Task: estimate the binary-encounter-Bethe (BEB) theory on G0W0 levels//ωB97X-D3(BJ) result for gaseous Al(NEtMe2) (name: (ethyldimethylamine)aluminium) (remark: not checked against measurements).
Answer: total electron-impact ionization cross section at 8 eV 2.48 Å², total electron-impact ionization cross section at 10 eV 3.98 Å², total electron-impact ionization cross section at 12 eV 5.21 Å², total electron-impact ionization cross section at 15 eV 7.11 Å², total electron-impact ionization cross section at 20 eV 10.8 Å² and total electron-impact ionization cross section at 30 eV 15.8 Å²

Q: What does binary-encounter-Bethe (BEB) theory on G0W0 levels//ωB97X-D3(BJ) give for gaseous Cu(dmap)2 (name: bis(1-dimethylamino-2-propoxo)copper) (remark: not checked against measurements)?
A: The total electron-impact ionization cross section at 8 eV is 0.0320 Å², the total electron-impact ionization cross section at 10 eV is 0.703 Å², the total electron-impact ionization cross section at 12 eV is 2.02 Å², the total electron-impact ionization cross section at 15 eV is 5.52 Å², the total electron-impact ionization cross section at 20 eV is 13.5 Å² and the total electron-impact ionization cross section at 30 eV is 25.9 Å².

Task: estimate the binary-encounter-Bethe (BEB) theory on G0W0 levels//ωB97X-D3(BJ) result for gaseous Ru(CO)2(NH3) (name: amminedicarbonylruthenium) (remark: not checked against measurements).
Answer: total electron-impact ionization cross section at 8 eV 0.482 Å², total electron-impact ionization cross section at 10 eV 1.73 Å², total electron-impact ionization cross section at 12 eV 2.96 Å², total electron-impact ionization cross section at 15 eV 4.67 Å², total electron-impact ionization cross section at 20 eV 8.03 Å² and total electron-impact ionization cross section at 30 eV 12.8 Å²

Task: estimate the binary-encounter-Bethe (BEB) theory on G0W0 levels//ωB97X-D3(BJ) result for gaseous As(NH2)2 (name: diamidoarsenic) (remark: not checked against measurements).
Answer: total electron-impact ionization cross section at 8 eV 0.158 Å², total electron-impact ionization cross section at 10 eV 0.566 Å², total electron-impact ionization cross section at 12 eV 1.22 Å², total electron-impact ionization cross section at 15 eV 2.53 Å², total electron-impact ionization cross section at 20 eV 4.63 Å² and total electron-impact ionization cross section at 30 eV 7.53 Å²

Task: estimate the binary-encounter-Bethe (BEB) theory on G0W0 levels//ωB97X-D3(BJ) result for gaseous AlHPh (name: hydrido(phenyl)aluminium) (remark: not checked against measurements).
Answer: total electron-impact ionization cross section at 8 eV 0.0568 Å², total electron-impact ionization cross section at 10 eV 0.692 Å², total electron-impact ionization cross section at 12 eV 1.93 Å², total electron-impact ionization cross section at 15 eV 4.30 Å², total electron-impact ionization cross section at 20 eV 8.41 Å² and total electron-impact ionization cross section at 30 eV 13.9 Å²

Q: What does binary-encounter-Bethe (BEB) theory on G0W0 levels//ωB97X-D3(BJ) give for gaseous InH(NMe2)2 (name: bis(dimethylamido)hydridoindium) (remark: not checked against measurements)?
A: The total electron-impact ionization cross section at 8 eV is 0.0506 Å², the total electron-impact ionization cross section at 10 eV is 0.747 Å², the total electron-impact ionization cross section at 12 eV is 1.72 Å², the total electron-impact ionization cross section at 15 eV is 3.85 Å², the total electron-impact ionization cross section at 20 eV is 8.67 Å² and the total electron-impact ionization cross section at 30 eV is 15.6 Å².

Q: What does binary-encounter-Bethe (BEB) theory on G0W0 levels//ωB97X-D3(BJ) give for gaseous W(NtBu)2(NMe2)2 (name: bis(tert-butylimido)bis(dimethylamido)tungsten (BTBMW)) (remark: not checked against measurements)?
A: The total electron-impact ionization cross section at 8 eV is 0.120 Å², the total electron-impact ionization cross section at 10 eV is 1.32 Å², the total electron-impact ionization cross section at 12 eV is 3.21 Å², the total electron-impact ionization cross section at 15 eV is 8.59 Å², the total electron-impact ionization cross section at 20 eV is 20.4 Å² and the total electron-impact ionization cross section at 30 eV is 36.9 Å².

Q: What does binary-encounter-Bethe (BEB) theory on Hartree-Fock orbitals with an ωB97M-V threshold give for gaseous As(iPr)3 (name: triisopropylarsine) (remark: not checked against measurements)?
A: The total electron-impact ionization cross section at 8 eV is 0.0147 Å², the total electron-impact ionization cross section at 10 eV is 0.627 Å², the total electron-impact ionization cross section at 12 eV is 1.57 Å², the total electron-impact ionization cross section at 15 eV is 3.87 Å², the total electron-impact ionization cross section at 20 eV is 10.1 Å² and the total electron-impact ionization cross section at 30 eV is 19.3 Å².